Calculated properties

Within scalar-relativistic r2SCAN, an isolated pair of neutral He and Cs atoms (lowest electronic state found, the interaction energy over the bare nuclei's repulsion) (remark: not checked against measurements) is found to have a screening function at r = 2.4 Å of 0.000619, a screening function at r = 2.6 Å of 0.000393, a screening function at r = 2.8 Å of 0.000273, a screening function at r = 3 Å of 0.000207, a screening function at r = 3.25 Å of 0.000161 and a screening function at r = 3.5 Å of 0.000131.

Within scalar-relativistic r2SCAN, the Ne–As pair (neutral atoms, isolated) (lowest state found, φ defined by V(r) = (Z_1Z_2e²/4πε_0r)φ(r)) (remark: not checked against measurements) is found to have a screening function at r = 2.8 Å of 7.27e-05, a screening function at r = 3 Å of 3.55e-05 and a screening function at r = 3.25 Å of 1.19e-05.

Within scalar-relativistic r2SCAN, an isolated pair of neutral Li and Zr atoms (lowest electronic state found, the interaction energy over the bare nuclei's repulsion) (remark: not checked against measurements; r2SCAN's free Zr atom has a configuration that isn't the lowest in CCSD(T)) is found to have a screening function at r = 2 Å of 0.000443, a screening function at r = 2.2 Å of -0.000169 and a screening function at r = 2.4 Å of -0.000694.

Within scalar-relativistic r2SCAN, the Sc–Bi pair (neutral atoms, isolated) (lowest state found, φ defined by V(r) = (Z_1Z_2e²/4πε_0r)φ(r)) (remark: not checked against measurements; lacks spin-orbit coupling, which matters here) is found to have a screening function at r = 1.8 Å of 0.000582, a screening function at r = 2 Å of 0.000177, a screening function at r = 2.2 Å of -5.13e-05 and a screening function at r = 2.4 Å of -0.000158.

Within scalar-relativistic r2SCAN, the S–Co pair (neutral atoms, isolated) (lowest state found, φ defined by V(r) = (Z_1Z_2e²/4πε_0r)φ(r)) (remark: not checked against measurements; r2SCAN's free Co atom has a configuration that isn't the lowest in CCSD(T)) is found to have a screening function at r = 0.8 Å of 0.0197, a screening function at r = 0.9 Å of 0.0128, a screening function at r = 1 Å of 0.00853, a screening function at r = 1.1 Å of 0.00570, a screening function at r = 1.2 Å of 0.00373 and a screening function at r = 1.3 Å of 0.00226.

Within scalar-relativistic r2SCAN, the He–Ne pair (neutral atoms, isolated) (lowest state found, φ defined by V(r) = (Z_1Z_2e²/4πε_0r)φ(r)) (remark: this method missed its lab check on noble gases' repulsion below 80 eV) is found to have a screening function at r = 0.05 Å of 0.736, a screening function at r = 0.07 Å of 0.664, a screening function at r = 0.1 Å of 0.577, a screening function at r = 0.125 Å of 0.514, a screening function at r = 0.15 Å of 0.458 and a screening function at r = 0.2 Å of 0.362.

Within scalar-relativistic r2SCAN, the Co–Sn pair (neutral atoms, isolated) (lowest state found, φ defined by V(r) = (Z_1Z_2e²/4πε_0r)φ(r)) (remark: not checked against measurements; r2SCAN's free Co atom has a configuration that isn't the lowest in CCSD(T)) is found to have a screening function at r = 1.6 Å of 0.000738, a screening function at r = 1.8 Å of 0.000164, a screening function at r = 2 Å of -0.000121 and a screening function at r = 2.2 Å of -0.000253.

Within scalar-relativistic r2SCAN, an isolated pair of neutral Ga and Sr atoms (lowest electronic state found, the interaction energy over the bare nuclei's repulsion) (remark: not checked against measurements) is found to have a screening function at r = 0.25 Å of 0.175, a screening function at r = 0.3 Å of 0.135, a screening function at r = 0.35 Å of 0.106, a screening function at r = 0.4 Å of 0.0844, a screening function at r = 0.45 Å of 0.0677 and a screening function at r = 0.5 Å of 0.0551.

the Sc–Te pair (neutral atoms, isolated) (lowest state found, φ defined by V(r) = (Z_1Z_2e²/4πε_0r)φ(r)) was studied in scalar-relativistic r2SCAN (remark: not checked against measurements), where its screening function at r = 1.2 Å equals 0.00610, its screening function at r = 1.3 Å equals 0.00444, its screening function at r = 1.4 Å equals 0.00324, its screening function at r = 1.5 Å equals 0.00233, its screening function at r = 1.6 Å equals 0.00161 and its screening function at r = 1.8 Å equals 0.000566.

the N–I pair (neutral atoms, isolated) (lowest state found, φ defined by V(r) = (Z_1Z_2e²/4πε_0r)φ(r)) was studied in scalar-relativistic r2SCAN (remark: not checked against measurements), where its screening function at r = 0.2 Å equals 0.260, its screening function at r = 0.25 Å equals 0.201, its screening function at r = 0.3 Å equals 0.158, its screening function at r = 0.35 Å equals 0.129, its screening function at r = 0.4 Å equals 0.107 and its screening function at r = 0.45 Å equals 0.0884.

Within scalar-relativistic r2SCAN, the Rh–In pair (neutral atoms, isolated) (lowest state found, φ defined by V(r) = (Z_1Z_2e²/4πε_0r)φ(r)) (remark: not checked against measurements) is found to have a screening function at r = 0.35 Å of 0.0947, a screening function at r = 0.4 Å of 0.0743, a screening function at r = 0.45 Å of 0.0601, a screening function at r = 0.5 Å of 0.0496, a screening function at r = 0.6 Å of 0.0340 and a screening function at r = 0.7 Å of 0.0226.

the B–Ag pair (neutral atoms, isolated) (lowest state found, φ defined by V(r) = (Z_1Z_2e²/4πε_0r)φ(r)) was studied in scalar-relativistic r2SCAN (remark: not checked against measurements), where its screening function at r = 0.4 Å equals 0.109, its screening function at r = 0.45 Å equals 0.0894, its screening function at r = 0.5 Å equals 0.0745, its screening function at r = 0.6 Å equals 0.0524, its screening function at r = 0.7 Å equals 0.0353 and its screening function at r = 0.8 Å equals 0.0232.